{"compound": "the gas-phase protolysis GeH3I + HI → GeH2I2 + H2", "method": "PBE0-D3(BJ)//ωB97X-D3(BJ)", "reaction enthalpy ΔH_r (298 K) [kJ/mol]": -65.5}
{"compound": "the gas-phase oxidative addition CoCl2 + CH4 → CoH(CH3)Cl2", "method": "r2SCAN-D4//ωB97X-D3(BJ)", "remark": "the same calculation in ωB97M-V missed its lab check on transition metals' reaction enthalpies; spin-contaminated; a species has a lower, rearranged form", "reaction enthalpy ΔH_r (298 K) [kJ/mol]": 132.2}
{"compound": "gas-phase formation of Si(CH₃)(OH)₃ and CH₄ from Si(CH₃)₂(OH)₂ and H₂O by protonolysis", "method": "PW6B95-D3(BJ)//ωB97X-D3(BJ)", "reaction enthalpy ΔH_r (298 K) [kJ/mol]": -117.1}
{"compound": "gas-phase silyl group transfer between InF₃ and SiHCl₃ producing In(SiCl₃)F₂ and HF", "method": "PBE0-D3(BJ)//ωB97X-D3(BJ)", "remark": "not checked against measurements", "reaction enthalpy ΔH_r (298 K) [kJ/mol]": -14.0}
{"compound": "the gas-phase protolysis Pt(CH3)2(cod) + CH3SH → Pt(CH3S)(CH3)(cod) + CH4", "system": "cod: 1,5-cyclooctadiene", "method": "PW6B95-D3(BJ)//ωB97X-D3(BJ)", "remark": "the same calculation in ωB97M-V missed its lab check on transition metals' reaction enthalpies", "reaction enthalpy ΔH_r (298 K) [kJ/mol]": -111.3}
{"compound": "gas-phase formation of TaCl₅ and CH₄ from Ta(CH₃)Cl₄ and HCl by protonolysis", "method": "r2SCAN-D4//ωB97X-D3(BJ)", "remark": "the same calculation in ωB97M-V missed its lab check on transition metals' reaction enthalpies", "reaction enthalpy ΔH_r (298 K) [kJ/mol]": -138.3}
{"compound": "gas-phase formation of WO(OH)₂F₂ and HF from WO(OH)F₃ and H₂O by protonolysis", "method": "PW6B95-D3(BJ)//ωB97X-D3(BJ)", "remark": "the same calculation in ωB97M-V missed its lab check on transition metals' reaction enthalpies", "reaction enthalpy ΔH_r (298 K) [kJ/mol]": 24.6}
{"compound": "gas-phase oxidative addition Ru(C2H5)Cp(CO) + PH3 → RuH(C2H5)(PH2)Cp(CO)", "method": "PBE0-D3(BJ)//ωB97X-D3(BJ)", "remark": "the same calculation in ωB97M-V missed its lab check on transition metals' reaction enthalpies", "reaction enthalpy ΔH_r (298 K) [kJ/mol]": -42.2}
{"compound": "the gas-phase ligand exchange Sn(CH3)4 + SiH2Cl2 → Sn(CH3)3Cl + SiH2ClCH3", "method": "CCSD(T)//ωB97X-D3(BJ)", "remark": "not checked against measurements", "reaction enthalpy ΔH_r (298 K) [kJ/mol]": -38.2}
{"compound": "gas-phase formation of Nb(OH)₃F₂ and HF from Nb(OH)₂F₃ and H₂O by protonolysis", "method": "PW6B95-D3(BJ)//ωB97X-D3(BJ)", "remark": "the same calculation in ωB97M-V missed its lab check on transition metals' reaction enthalpies", "reaction enthalpy ΔH_r (298 K) [kJ/mol]": 33.8}
{"compound": "vapor-phase ligand metathesis of NbH₂F₃ with AlH₃ giving NbH₃F₂ and AlH₂F", "method": "ωB97M-V//ωB97X-D3(BJ)", "remark": "not checked against measurements", "reaction enthalpy ΔH_r (298 K) [kJ/mol]": -65.2, "Gibbs free energy change for the reaction at 100 °C and 1 bar [kJ/mol]": -70.2, "Gibbs free energy change for the reaction at 200 °C and 1 bar [kJ/mol]": -71.6, "Gibbs free energy change for the reaction at 300 °C and 1 bar [kJ/mol]": -73.0, "Gibbs free energy change for the reaction at 400 °C and 1 bar [kJ/mol]": -74.3}
{"compound": "the gas-phase reaction CH2CCHNCH2 → CH2NCHCCH + H", "method": "r2SCAN+rVV10//PBE0-D3(BJ)", "remark": "not checked against measurements", "heat of reaction, ΔH, at 298 K [kJ/mol]": 334.2}
{"compound": "vapor-phase ligand metathesis of RhH₂F₄ with SiH₄ giving RhH₃F₃ and SiH₃F", "method": "ωB97M-V//ωB97X-D3(BJ)", "remark": "not checked against measurements; a species has a lower, rearranged form; a species is a high-lying quartet, not what would really form", "reaction enthalpy ΔH_r (298 K) [kJ/mol]": -270.5, "Gibbs free energy change for the reaction at 100 °C and 1 bar [kJ/mol]": -277.6, "Gibbs free energy change for the reaction at 200 °C and 1 bar [kJ/mol]": -279.2, "Gibbs free energy change for the reaction at 300 °C and 1 bar [kJ/mol]": -280.7, "Gibbs free energy change for the reaction at 400 °C and 1 bar [kJ/mol]": -282.0}
{"compound": "vapor-phase ligand metathesis of Ti(CH₃)Cl₃ with AlI₃ giving TiCl₃I and Al(CH₃)I₂", "method": "ωB97M-V//ωB97X-D3(BJ)", "remark": "not checked against measurements", "reaction enthalpy ΔH_r (298 K) [kJ/mol]": -5.2, "Gibbs free energy change for the reaction at 100 °C and 1 bar [kJ/mol]": -12.1, "Gibbs free energy change for the reaction at 200 °C and 1 bar [kJ/mol]": -13.4, "Gibbs free energy change for the reaction at 300 °C and 1 bar [kJ/mol]": -14.7, "Gibbs free energy change for the reaction at 400 °C and 1 bar [kJ/mol]": -15.8}
{"compound": "the gas-phase ligand exchange ReF6 + SiH2Cl2 → ReClF5 + SiH2ClF", "method": "r2SCAN-D4//ωB97X-D3(BJ)", "remark": "not checked against measurements; strong spin-orbit coupling is left out", "reaction enthalpy ΔH_r (298 K) [kJ/mol]": -37.4}
{"compound": "insertion channel of the gas-phase SiF₂ + Sn(CH₃)₄ reaction leading to Sn(SiF₂CH₃)(CH₃)₃", "method": "PW6B95-D3(BJ)//ωB97X-D3(BJ)", "reaction enthalpy ΔH_r (298 K) [kJ/mol]": -174.7}